| Compound | Symmetry | Case | Theory | Remark | Electron band mass [m₀] |
|---|---|---|---|---|---|
| NaLiNb₂O₆ | R3 | under 12 GPa pressure | RPBE | - | 1.87 |
| GaAl₃O₆ | R3 | shear strain of +3% between the [112̄0] and [11̄00] directions | PBEsol | - | 0.38 |
| CaPbHf₂O₆ | Amm2 | - | LDA | - | 0.74 |
| BaSrTi₂O₆ (BST 50/50) | P4/mmm | (001)-plane biaxial strain: +1.5% | r2SCAN | - | 0.61 |
| Ba2ZrTiO6 | P4/mmm | +2% uniaxial strain along [001], other dimensions held | r2SCAN | - | 0.69 |
| rock-salt SrTe | Fm-3m | +0.8% biaxial strain in the (001) plane | LDA | doubtful | 0.33 |
| Al2GeSiO7 | Cm | - | optB88-vdW | - | 0.47 |
| YBiH₂O₄ | Pm | - | PBEsol | - | 0.52 |
| Mg2TiSiO6 | R3 | - | mBJ | doubtful | 3.57 |
| LaCuSTe | P21/c | -0.75% biaxial strain in the (010) plane | PBE+D3 | - | 0.26 |
| GeZn3O4 | P3m1 | - | LDA | - | 0.25 |
| GeSiO4 | Cmmm | - | PBEsol | - | 0.34 |